First-principles data

When tetragonal Rh5Cu (P4/mmm) is calculated with r2SCAN, the V/N is 13 A^3/atom. When tetragonal KAlTa4Te4 (P4/m) is calculated with r2SCAN+rVV10, the V/N is 38 A^3/atom. When Ti2BP (P63/mmc) is calculated with r2SCAN, the V/N is 13 A^3/atom. When trigonal Ga23Si2As12P11 (P3m1) is calculated with HSE06, the V/N is 22 A^3/atom. When tetragonal SrLa3Al4O12 (P4/mmm) is calculated with r2SCANh, the V/N is 11 A^3/atom. We ran r2SCAN on tetragonal MnGaN2 (I-42d) and found that its V/N is 11 A^3/atom. When cubic Lu2AgZn (Fm-3m) is calculated with r2SCAN, the V/N is 22 A^3/atom. When monoclinic Ca2Ag3AuZr2O8 (P2) is calculated with r2SCAN, the V/N is 15 A^3/atom. We ran r2SCAN on spinel CdAl2O4 and found that its V/N is 10 A^3/atom. We ran r2SCAN+rVV10 on hexagonal CsHf4N5 (P6_3/mmc) and found that its V/N is 14 A^3/atom. When Ca2AlZr3N4 (P63/mmc) is calculated with r2SCAN, the V/N is 15 A^3/atom. We ran r2SCAN+rVV10 on tetragonal ordered Hg0.25Cd0.75In2Se4 (P-4m2) and found that its V/N is 26 A^3/atom. When orthorhombic AmF2 (Pnma) is calculated with r2SCAN, the V/N is 15 A^3/atom. When rhombohedral Rb3Ti8O8N4 (R32) is calculated with r2SCAN, the V/N is 12 A^3/atom. When orthorhombic TiPt2Zn (Pmmn) is calculated with r2SCAN, the V/N is 15 A^3/atom. When tetragonal ScPt5Si (P4/mmm) is calculated with r2SCAN, the V/N is 16 A^3/atom. We ran r2SCAN+rVV10 on rhombohedral Cu15Sn16I (R-3m) and found that its V/N is 19 A^3/atom. We ran r2SCAN on LiGdMg10Se12 (P3m1) and found that its V/N is 21 A^3/atom. We ran r2SCAN on trigonal Sc2TiGa (P-3m1) and found that its V/N is 20 A^3/atom. We ran r2SCAN on tetragonal AlTi35N40 (P4mm) and found that its V/N is 10 A^3/atom. When tetragonal ZrRuTe (P4/nmm) is calculated with r2SCAN, the V/N is 23 A^3/atom. When BaCa11C24 (Pm) is calculated with r2SCANh, the V/N is 17 A^3/atom. We ran r2SCAN on monoclinic ordered BeGa0.5Al1.5O4 (P2_1/c) and found that its V/N is 8 A^3/atom. We ran r2SCAN+rVV10 on Ag3(BF4)Te (P213) and found that its V/N is 16 A^3/atom.